Calculated properties

| formula | symmetry | case | theory | remark | formation energy from the elements [eV/atom] | experiment |
|---|---|---|---|---|---|---|
| monoclinic Mo5 W1 | P2/m | - | PBEsol | - | 0.0 | - |
| Sn3PbSe2Te2 | I4/mmm | - | SevenNet-l3i5 (machine-learned potential) | - | -0.4 | - |
| Y2TaNbO8 | P2 | - | r²SCAN | - | -3.6 | - |
| hexagonal Nb1 Se2 | P6_3/mmc | - | r²SCAN | doubtful: it includes the strain energy of another functional's geometry | -1.0 | - |
| tetragonal Al1 Ge1 Na1 | P4/nmm | - | PBEsol | - | -0.2 | - |
| Hf2CoNi3Si4 | C222 | - | SevenNet-l3i5 (machine-learned potential) | - | -0.8 | - |
| SrZn4Cu | Cmmm | - | r²SCAN | - | -0.2 | - |
| monoclinic ordered Ge0.5Si0.5O2 | C2 | - | RPBE | doubtful: it includes the strain energy of another functional's geometry | -2.1 | - |
| NbSSe | P63mc | - | PW91 | doubtful: it includes the strain energy of another functional's geometry | -1.0 | - |
| monoclinic As1 In3 P2 | Cm | - | PBE+D3(BJ)+SOC | doubtful: it includes the strain energy of another functional's geometry | -0.2 | - |
| tetragonal Ba1 Cu2 O2 | I4_1/amd | - | PBE | - | -1.4 | - |
| rhombohedral Sb1 Sc1 Se1 Te2 | R3m | - | LDA | doubtful: it includes the strain energy of another functional's geometry | -0.8 | - |
| PdTa2S4Se2 | Cm | sheet, 1 layer | PBE+D3(BJ) | - | -0.7 | - |
| cubic B6 Ca1 | Pm-3m | - | LDA | doubtful: it includes the strain energy of another functional's geometry | -0.4 | formation enthalpy -28.6 kcal/mol (298 K) |
| orthorhombic Cd3 Se2 Te2 Zn1 | Cmm2 | - | PBE | - | -0.5 | - |
| orthorhombic Au1 Co1 Si2 | Pmn2_1 | - | PBEsol | doubtful: it includes the strain energy of another functional's geometry | -0.2 | - |